orthorhombic Pb3SnS4 (space group Pmm2, #25), ε = +2.4% along [010], all other strain components zero by rev-vdW-DF2 → E_strain 3.914 meV per atom, longitudinal stress in uniaxial tension (+) or compression (−) 2.063 GPa
Ag3AuHg2O8 (space group P-1), +2% uniaxial strain along [100] by r²SCAN → E_strain 1.335 meV per atom, longitudinal stress in uniaxial tension (+) or compression (−) 1.778 GPa